Simulation summary

| compound | experimental value | functional | calculated E_gap [eV] |
|---|---|---|---|
| vacancy-ordered double perovskite cesium hexaiodotellurate(IV) | band gap = 1.5 eV (indirect) | LDA (VWN) | 1.2 |